Calculated properties

formula & symmetry & system & theory & result \\
\hline
Ag$_7$Hg$_4$AlSn$_3$MoTe$_8$Se$_8$ & P1, no. 1 & - & r2SCAN+rVV10 & volume 29.2 Å³/atom \\
Cu$_2$NiGe & Pmmn, no. 59 & (010)-oriented surface & the study of adsorption in HSE06 (starting from r2SCAN's structures) & HSE06-calculated hydrogen adsorption energy ΔE_H -0.52 eV \\
ordered Ba$_{0.25}$Sr$_{0.75}$O & Pm$\bar{3}$m, no. 221 & - & r2SCAN+rVV10 & density 5.32 g cm⁻³; E$_{compound}$ − E$_{competing}$ phases 43 meV/atom; cohesive energy 5.38 eV per atom \\
spinel MgSc2Se4 & Fd-3m & - & r2SCAN meta-GGA & enthalpy of formation -1.83 eV per atom \\
LiMg$_7$Hg$_{23}$BS$_{32}$ & Cm, no. 8 & - & HSEsol & enthalpy of formation -0.57 eV per atom \\
ZrTi2GeSi5 & Cmcm & - & r2SCAN meta-GGA & volume 15.3 Å³/atom \\
CuAu-I In$_{0.5}$Al$_{0.5}$As & - & (112)-oriented surface & r2SCAN meta-GGA & ionization potential 5.39 eV \\
RhSn$_{12}$Ge$_2$TaO$_{32}$ & Fmmm, no. 69 & - & HSE06 hybrid DFT & enthalpy of formation -1.70 eV per atom \\